DFT results

formula  symmetry  case  theory  remark  result
Ti₂Ga  P6₃/mmc, #194  -  DFT (r2SCAN)  -  electronic density of states near the Fermi level (within about 0.2 eV) 1.070 states/eV per atom; G_VRH 71.58 GPa; VRH-averaged elastic modulus E 181.3 GPa; elastic tensor component C11 231.2 GPa; elastic tensor component C12 115.9 GPa; elastic tensor component C13 59.16 GPa
Au5Al3  Cmmm  -  r2SCAN+SOC  -  electronic density of states near the Fermi level (within about 0.2 eV) 0.209 states/eV per atom
PdSn₂  Fm3̄m, #225  -  DFT (PBEsol)  -  electronic density of states near the Fermi level (within about 0.2 eV) 0.389 states/eV per atom; Fermi velocity averaged over the Fermi surface 9.598 10⁵ m/s; G_VRH 22.65 GPa; VRH-averaged elastic modulus E 62.85 GPa; elastic tensor component C11 126.9 GPa; elastic tensor component C12 75.99 GPa
V2MoRu  Fm-3m  on the lattice of Nb2MoRu  DFT (r2SCAN)  -  electronic density of states near the Fermi level (within about 0.2 eV) 0.527 states/eV per atom
Re3SnGe2  P6/mmm  on the lattice of Mn3SnGe2  DFT (PBEsol)  -  electronic density of states near the Fermi level (within about 0.2 eV) 0.759 states/eV per atom
YMn₂Ga₂C  P4/mmm, #123  -  hybrid DFT (HSE06)  -  electronic density of states near the Fermi level (within about 0.2 eV) 0.325 states/eV per atom; spin polarization around the Fermi energy -9.21 %; largest atomic spin magnetic moment 3.279 μB
Ta₅Al  Cmmm, #65  -  vdW-DF-cx  -  electronic density of states near the Fermi level (within about 0.2 eV) 0.955 states/eV per atom
Cd₄Cu  I4/mmm, #139  using the Au₄Cu cell parameters  DFT (PBEsol)  -  electronic density of states near the Fermi level (within about 0.2 eV) 0.292 states/eV per atom
Ir₂PdLi₃  Cmmm, #65  using the Ir₂PdZn₃ cell parameters  hybrid DFT (HSE06)  -  electronic density of states near the Fermi level (within about 0.2 eV) 0.604 states/eV per atom
LaRu₂GeSi  I4mm, #107  using the LaCo₂GeSi cell parameters  AM05  -  electronic density of states near the Fermi level (within about 0.2 eV) 0.572 states/eV per atom
LaPtSb  P3m1, #156  -  hybrid DFT (HSE06)  -  electronic density of states near the Fermi level (within about 0.2 eV) 0.302 states/eV per atom; Fermi velocity averaged over the Fermi surface 4.008 10⁵ m/s; G_VRH 36.84 GPa; VRH-averaged elastic modulus E 98.03 GPa; elastic tensor component C11 180.8 GPa; elastic tensor component C12 123.0 GPa
nickel(II) telluride  R3̄m, #166  -  rVV10  -  electronic density of states near the Fermi level (within about 0.2 eV) 0.748 states/eV per atom; Fermi velocity averaged over the Fermi surface 4.614 10⁵ m/s
GeSn₄C  Cm, #8  -  r2SCAN+SOC  -  electronic density of states near the Fermi level (within about 0.2 eV) 0.120 states/eV per atom
Au₂InSn₃  P4̄m2, #115  -  DFT (r2SCAN)  -  electronic density of states near the Fermi level (within about 0.2 eV) 0.337 states/eV per atom; polarization-averaged intraband plasma energy 6.002 eV; Drude plasma frequency for light polarized in the basal plane 5.837 eV; intraband plasma frequency ωp (E ∥ c) 6.318 eV; mean ρ0 × λ over crystal directions 13.98 10⁻¹⁶ Ω m²; basal-plane resistivity scaling figure of merit (ρ0λ) 14.38 10⁻¹⁶ Ω m²
Ti₆InSn  P6̄m2, #187  -  DFT (r2SCAN)  -  electronic density of states near the Fermi level (within about 0.2 eV) 0.815 states/eV per atom
Mn₂FeGa  F4̄3m, #216  under biaxial strain of -3% in the (001) plane, other dimensions fixed  DFT (r2SCAN)  -  electronic density of states near the Fermi level (within about 0.2 eV) 0.600 states/eV per atom; Fermi velocity averaged over the Fermi surface 2.170 10⁵ m/s; spin polarization around the Fermi energy 51.83 %; largest atomic spin magnetic moment 3.186 μB; E_strain 24.57 meV per atom; half-trace of the in-plane stress tensor (compression negative) -11.52 GPa
CeFeGe3  I4mm  -  DFT (LDA)  doubtful: the average over energy may be far from the value at the Fermi level itself, and can even change the other way  electronic density of states near the Fermi level (within about 0.2 eV) 1.053 states/eV per atom
Rh₃Ir  Pm3̄m, #221  -1.5% axial strain in the [001] direction  SCAN  -  electronic density of states near the Fermi level (within about 0.2 eV) 1.163 states/eV per atom; Fermi velocity averaged over the Fermi surface 5.359 10⁵ m/s
BaPd₂Ga  R3̄m, #166  -  BEEF-vdW  -  electronic density of states near the Fermi level (within about 0.2 eV) 0.499 states/eV per atom; Fermi velocity averaged over the Fermi surface 5.154 10⁵ m/s
YAl₂Ga₂  I4/mmm, #139  -  DFT (r2SCAN)  doubtful: it relaxed to a cell whose proportions differ from the given one's by over 8%  electronic density of states near the Fermi level (within about 0.2 eV) 0.333 states/eV per atom
Sr₂AgZn  Fm3̄m, #225  -  DFT (r2SCAN)  -  electronic density of states near the Fermi level (within about 0.2 eV) 0.802 states/eV per atom; Fermi velocity averaged over the Fermi surface 5.443 10⁵ m/s; polarization-averaged intraband plasma energy 5.149 eV; mean ρ0 × λ over crystal directions 12.01 10⁻¹⁶ Ω m²
Ca₂AuCuP₂  P6̄m2, #187  under biaxial strain of +1% in the (101̄0) plane  DFT (r2SCAN)  -  electronic density of states near the Fermi level (within about 0.2 eV) 0.182 states/eV per atom; E_strain 1.711 meV per atom; half-trace of the in-plane stress tensor (compression negative) 1.389 GPa
MgHf₂Au₃  P4/mmm, #123  under 5 GPa pressure  DFT (r2SCAN)  -  electronic density of states near the Fermi level (within about 0.2 eV) 0.691 states/eV per atom
La₂AuAl₇  P4̄m2, #115  using the Sr₂AuAl₇ cell parameters  DFT (r2SCAN)  doubtful  electronic density of states near the Fermi level (within about 0.2 eV) 0.289 states/eV per atom
AgZnGaAl₂  I4mm, #107  -  SCAN  -  electronic density of states near the Fermi level (within about 0.2 eV) 0.247 states/eV per atom
Nb₆Cu₃Ag  Amm2, #38  -  rev-vdW-DF2  -  electronic density of states near the Fermi level (within about 0.2 eV) 0.625 states/eV per atom
BaMgPt2In  I-4m2  on the lattice of BaMgPt2Al  TM  -  electronic density of states near the Fermi level (within about 0.2 eV) 0.464 states/eV per atom
BaInSi₂Ge  Imm2, #44  using the BaInGa₂Ge cell parameters  r2SCAN+D3(BJ)  -  electronic density of states near the Fermi level (within about 0.2 eV) 0.440 states/eV per atom
Nb5Mo  Cmmm  -2.4% uniaxial strain along [010]  DFT (PBEsol)  -  electronic density of states near the Fermi level (within about 0.2 eV) 1.198 states/eV per atom; E_strain 1.559 meV per atom; uniaxial stress σ (positive in tension) -1.376 GPa
Mg₂YAg  F4̄3m, #216  -  hybrid DFT (HSE06)  -  electronic density of states near the Fermi level (within about 0.2 eV) 0.436 states/eV per atom; Fermi velocity averaged over the Fermi surface 5.497 10⁵ m/s
Ni₃In₂Ge  P6/mmm, #191  -  DFT (LDA)  -  electronic density of states near the Fermi level (within about 0.2 eV) 0.566 states/eV per atom
KNaTl₂Si₂  P4mm, #99  -  LAK  doubtful  electronic density of states near the Fermi level (within about 0.2 eV) 0.246 states/eV per atom